Formula  Space group  Case  Functional  Relative volume variation [%]
Si2GeSn  R3m  at 4 GPa  DFT-r2SCAN  -4.863
SnLi2MgTe4  I-4, #82  at 3 GPa  DFT-HSE06  -9.287
ZrSSe  P3m1, #156  at 3 GPa  r²SCAN+D3(BJ)  -6.922
ZnFe2Ti3  P4/mmm, #123  at 2.5 GPa  DFT-r2SCAN  -1.408